First-principles data

Formula; Space group; Theory; Theoretical largest gap near EF [eV]; Theoretical HOMO-LUMO energy gap ΔEHL [eV]
Pb2CuTeO6; I4/m, tetragonal; r²SCAN+rVV10; 1.034; 1.034